Calculated properties

β-Ga2O3 (space group C2/m), Te on O's site, charge +1, spin 1/2, on the O site with 3 Ga at a mean 1.91 Å, about Cs symmetry, nucleus: O with 3 Ga at 1.87 to 1.97 Å, 2.74 Å from the atom with the most spin, mean of 2 alike; PBEsol on HSE06 geometries (remark: this charge is never the stable one); isotropic ¹⁷O hyperfine constant A_iso: -43.8 MHz; ¹⁷O anisotropic HFCC A_aniso (A∥ = A_iso + 2A_aniso): -16.2 MHz; ¹⁷O quadrupolar coupling constant CQ: 4.62 MHz; ∫(ρ↑ − ρ↓) dV over the atom's Voronoi cell: 0.109 electrons
sapphire (aluminum oxide), Pb incorporated on the Al sublattice (Pb_{Al}), ground-state configuration in each charge state; DD-r2SCAN (remark: not checked against measurements); (+1/0) defect level above the top of the valence band: 5.37 eV; ∂(ε(+1/0) − E_VBM)/∂P: 18 meV/GPa; pressure coefficient of the (+1/0) transition level relative to the conduction band, as depth below the CBM: 33 meV/GPa
HZO (HfZrO4) (space group Cmmm, #65), Cu incorporated on the Zr sublattice (Cu_{Zr}); DFT-HSE06 (remark: less sure for a partly filled d or f shell; a charge may not be stable; the carriers may be the host's own; the host's gap may be too narrow; this method missed its lab check); (+3/+2) defect level above the top of the valence band: 0.18 eV; (+3/+2) defect level below the bottom of the conduction band: 5.17 eV
amorphous SiO2 with 4.1 F per nm², N atom (bonded to H and 2 C, and to Si of the surface) of intact adsorbed HNMe2, coverage 0.69 per nm²; PBEsol ΔSCF on r2SCAN+rVV10 geometries (remark: not checked against measurements; one small patch, and a learned potential made the glass; the surface is metastable, as it has a lower form); N 1s binding energy shift referenced to N bonded to H and 2 C in gaseous HNMe2: 2.04 eV
NbN(001)/Pca2_1-Hf0.5Zr0.5O2(001)/NbN(001) capacitor under short-circuit boundary conditions, 8 cation layers, ordered alloy, rock-salt NbN strained to match the film, abrupt interfaces, single domain, polarization referenced to cubic fluorite; PBEsol with a finer k-mesh on r2SCAN+rVV10 geometries (remark: the same calculation in r2SCAN+rVV10 missed its lab check; the electrode is strained by up to 6.6%; includes any change in the interface's bonding); electron barrier with polarization pointing away from the electrode minus that with it pointing toward the electrode: 1.10 eV
dissociation of adsorbed CH3OH into adsorbed CH2OH and H on the Rh(111) surface precovered with 1.9 MeCp ligands per nm², lateral cell area: 1.57 nm²; harmonic transition-state theory on r2SCAN+rVV10//rev-vdW-DF2 (remark: the same calculation in rev-vdW-DF2 missed its lab check on clean surfaces' barriers; any barrier to entering the layer is left out; the slab's lower magnetic state isn't used); decadic logarithm of the reactive sticking coefficient at 300 °C in the absence of blocking by the layer: -2.3
HfSSe (Se-Hf-S from the bottom) on SnS2 bilayer sliding from AbC AbC to AbC BcA stacking, stacking listed bottom to top, anions in uppercase, layers strained to a common in-plane lattice constant; optB86b-vdW (remark: not checked against measurements; sensitive to the choice of valence shells); interlayer binding energy in AbC AbC stacking: 21.46 meV/Å²; sliding barrier starting from the AbC AbC stacking configuration: 25.21 meV per unit cell; interlayer sliding barrier per area (AbC AbC start): 2.162 meV/Å²; interlayer sliding barrier out of the AbC BcA stacking: 8.76 meV per unit cell; interlayer shear strength τs out of AbC AbC stacking: 452 MPa
one lead atom on an unsupported 1H-WSe2 monolayer with two neighbouring selenium vacancies on the upper side, at the top of the penetration barrier; r2SCAN+rVV10; out-of-plane position relative to the sheet centre plane: -2.03 angstrom; Bader charge of Pb: 0.58 e; Hirshfeld spin moment of Pb: 0.00 μ_B; total magnetic moment: 0.0 μ_B; shortest Pb-Se distance: 2.54 angstrom; shortest Pb-W distance: 2.76 angstrom